First-principles data

| Compound | System | Method | Remark | Arrhenius activation energy of desorption of the gaseous product (250 °C) [eV] | Log10 of the prefactor of desorption of the gaseous product in s⁻¹ (250 °C) | Log10 of the rate constant of desorption of the gaseous product in s⁻¹ (250 °C) |
|---|---|---|---|---|---|---|
| chlorinated monoclinic HfO2(-111), with 2.3 terminal Cl and 6.9 bridging Cl per nm² | reaction Cl* + HfCp(NMe2)3 → NMe2* + Hf(C5H5)Cl(NMe2)2 (HfCp(NMe2)3 = (cyclopentadienyl)tris(dimethylamido)hafnium), 1.31 nm² cell, gas at 10 Pa | transition-state theory on r2SCAN+rVV10 | not checked against measurements; includes the strain of a crowded layer | 0.61 | 18.0 | 12.1 |